First-principles data

1. PbIn3Pd2 (space group Fmm2): MACE-MPA-0 (machine-learned potential) ΔE_f -0.34 eV per atom
2. ZnRh5W4 (space group P4/mmm), (110)-oriented surface, 7.8 Å thin film: LDA (remark: doubtful) density of states within about 0.2 eV of the Fermi energy 0.991 states/eV per atom
3. Al2Ta3C (space group P4_132), point defect Sc(Ta), site fraction 1/12: r2SCAN+SOC energy of substitution 0.13 eV
4. PbGeTeO6 (space group P312), (11-20)-oriented surface, 5.1 Å thin film: N12 IP 6.43 eV
5. orthorhombic calcium titanium oxide, (001)-oriented surface, 10.7 Å thin film: GGA-PBEsol surface energy 1.05 J/m²
6. Ga2AgSc2 (space group P4/mbm): r2SCAN+D3(BJ)-ATM density of states within about 0.2 eV of the Fermi energy 0.598 states/eV per atom
7. CsScGeBr6 (space group P312), (11-20) surface, 3.5 Å film: r²SCAN CBM depth below vacuum 3.55 eV
8. ZnCd3SeTe3 (space group Pmm2), point defect S(Te) (next to 3 Cd and 1 Zn), site fraction 1/12: HSE06 calculated max. energy gap near E_F 1.495 eV, calculated E_LUMO − E_HOMO 1.495 eV
9. PtPu2 (space group Pnma), (001)-oriented surface, 18.4 Å thin film: LDA E_vac − E_F 3.31 eV
10. Cu5PdY6 (space group Cmmm), point defect Mn(Cu) (site 2 of 3), site fraction 1/15: GGA-PBEsol density of states within about 0.4 eV of the Fermi energy 0.756 states/eV per atom, spin polarization near the Fermi level -10.11 %, total magnetization of the cell 3.158 Bohr magnetons, maximum local spin moment 3.380 Bohr magnetons
11. VTi3C2N2 (space group P4/mmm): TM density of states within about 0.4 eV of the Fermi energy 0.434 states/eV per atom
12. D0c AlPt3, point defect Sb(Pt) (site 1 of 2), site fraction 1/24: GGA-PBEsol density of states within about 0.4 eV of the Fermi energy 0.401 states/eV per atom
13. CsMgBr3 (cesium magnesium tribromide) (space group P6_3/mmc), (10-10)-oriented surface, 19.6 Å thin film: GGA-PBEsol IP 5.80 eV
14. Sn2Be2P3As (space group C2), point defect Pb(Sn), site fraction 1/12: LDA (remark: doubtful: it includes the strain energy of another functional's geometry) energy of substitution 0.82 eV
15. Ti8C3N5 (space group P-1), neutral point defect N(C) (site 2 of 2), 32 atoms per supercell: HSE06 density of states within about 0.4 eV of the Fermi energy 0.282 states/eV per atom
16. NaAuO2 (sodium aurate) (space group Cmcm): DD-RSH-CAM calculated max. energy gap near E_F 4.503 eV, calculated E_LUMO − E_HOMO 4.503 eV
17. In3Au, (100)-oriented slab, ~10 Å thick, outermost In replaced by Ag: GGA-PBEsol (remark: doubtful: the cells may differ in a second way, such as a distortion that only some of them made, so their differences needn't come from the stated change) distance from a substituted site to the nearest host atom in the film 2.722 Å
18. InGeTe3 (space group P-31m), sheet, 2 layers: rVV10 cleaving energy 0.40 J/m²
19. CoTiGe2 (space group P4/nmm), neutral point defect Va(Ti), 32 atoms per supercell: vdW-DF-cx density of states within about 0.4 eV of the Fermi energy 0.630 states/eV per atom
20. VK3O8 (space group I-42m), point defect Ta(V), site fraction 1/4: HSE06 calculated E_LUMO − E_HOMO 3.097 eV
21. Os2B3 (space group P6_3/mmc), (10-10)-oriented surface, 7.6 Å thin film: BEEF-vdW surface energy 2.71 J/m²
22. MgSiO3 post-perovskite (space group Cmcm), Sc substituting for Mg, 1 in 6: GGA-PBEsol total magnetization of the cell 0.958 Bohr magnetons, maximum local spin moment 0.504 Bohr magnetons
23. AlNiLa (space group P2_1/c): HSE06 density of states within about 0.4 eV of the Fermi energy 0.389 states/eV per atom
24. Mn2Co2SiGe (space group P-6m2): GGA-PBEsol density of states within about 0.2 eV of the Fermi energy 0.792 states/eV per atom, spin polarization near the Fermi level -17.16 %, maximum local spin moment 2.215 Bohr magnetons